Computed values

Q: What does r2SCAN meta-GGA give for intermetallic Pd4AuCd [C2/m, monoclinic]?
A: The net magnetic moment is 0.00 μB per atom.

Q: What does r2SCAN meta-GGA give for Sm4RhTl [F-43m]?
A: The volume is 28.0 Å³ per atom.

Task: estimate the r2SCANh result for Ga2BaGeSe6 [P1, triclinic] (remark: without LO-TO splitting).
Answer: highest zone-center phonon frequency 297 cm⁻¹

Q: What does HSE06+D3 give for Bi4In2S9 [P-3c1]?
A: The net magnetic moment is 0.00 μB per atom.

Task: estimate the r2SCAN+rVV10 result for GaAsSe (001) [Pnma, orthorhombic].
Answer: surface energy 0.16 J/m²

Task: estimate the r2SCAN meta-GGA result for cesium protactinium oxide (CsPaO3) [Pm-3m, cubic].
Answer: density 7.87 g/cm³, energy above competing phases 5 meV/atom and cohesive energy 6.41 eV/atom

Task: estimate the r2SCAN+rVV10 result for rubidium silver zirconium sulfide (RbAgZrS3) [Cmcm, orthorhombic].
Answer: shear modulus 27 GPa and Young's modulus 67 GPa

Task: estimate the r2SCAN's bands fitted to HSE06's (with spin-orbit coupling) result for ZrCuSiAs-type ZnLaAsO [P4/nmm, tetragonal].
Answer: band gap of the bands used, in HSE06 with spin-orbit coupling 1.22 eV

Q: What does r2SCAN meta-GGA give for the (210) facet of manganese silicide (Mn3Si) [Pm-3n, cubic]?
A: The surface energy is 1.53 J/m².

Task: estimate the DFT (PBEsol) result for intermetallic Co24Pt5 [I-43m, cubic].
Answer: volume 11.3 Å³ per atom

Task: estimate the r2SCAN, from the Fermi surface result for SnZr2C MAX phase.
Answer: mean plasma frequency 4.91 eV

Q: What does r2SCAN+rVV10 give for the (01-18) facet of strontium tin telluride (SrSn3Te4) [R-3m, rhombohedral]?
A: The surface energy is 0.32 J/m².

Q: What does r2SCAN meta-GGA give for the (121) surface of TiCu3 [Pmmn]?
A: The surface energy is 1.96 J/m².

Task: estimate the r2SCAN meta-GGA result for intermetallic MnPd15Au4 [P4/mmm, tetragonal].
Answer: formation energy -0.12 eV per atom

Q: What does r2SCAN+rVV10 give for the (112) surface of PbPr2S4 [I-42d]?
A: The surface energy is 0.78 J/m².

Q: What does r2SCAN meta-GGA give for MgAl2Te4 [I-4]?
A: The bulk modulus is 30 GPa.

Q: What does r2SCAN+rVV10 give for In4Se3 [Pnnm]?
A: The formation energy is -0.55 eV per atom.

Q: What does r2SCAN meta-GGA give for KLaSiSe4 [P21]?
A: The bulk modulus is 20 GPa.

Task: estimate the the Boltzmann equation for a metal (on r2SCAN's electron-phonon coupling, with PBEsol's spin-orbit correction) result for intermetallic Ta2Mo [I4/mmm, tetragonal].
Answer: mean free path of electrons at 300 K in r2SCAN, with any correction for spin-orbit coupling 6.4 nm, phonon-limited resistivity at 300 K in r2SCAN, with any correction for spin-orbit coupling 13.84 μΩ cm, resistivity at 300 K of a square wire 8 nm wide in r2SCAN, with any correction for spin-orbit coupling 18.9 μΩ cm, Drude lifetime of the electrons at 300 K in r2SCAN, with any correction for spin-orbit coupling 8.5 fs, ratio of the highest to the lowest resistivity by direction 2.18 and phonon-limited resistivity at 300 K along the best direction 11.34 μΩ cm

Q: What does r2SCAN meta-GGA give for As4S10 [R3c, rhombohedral]?
A: The bulk modulus is 4 GPa.

Q: What does r2SCAN, from the Fermi surface give for lanthanum rhodium silicide (LaRh6Si4) [P-6m2, hexagonal]?
A: The mean plasma frequency is 3.43 eV.

Q: What does DFT (PBEsol) give for the (02-27) surface of Y3Zr2N4 [P-3m1]?
A: The work function is 2.57 eV.

Task: estimate the an independent-particle absorption spectrum (r2SCAN, shifted to HSE06's gap) result for hafnium zirconium nitride (HfZr2N4) [Pnma, orthorhombic].
Answer: calculated height of the onset of absorption above the band gap 0.33 eV, birefringence at 589 nm 0.193 and refractive index at 589 nm 3.20

Q: What does r2SCAN meta-GGA give for zirconium aluminum antimonide (Zr5AlSb3) [P6_3/mcm, hexagonal]?
A: The density is 7.37 g/cm³, the energy above competing phases is -11 meV/atom, the cohesive energy is 5.21 eV/atom and the states at Fermi level is 0.46 per eV per atom.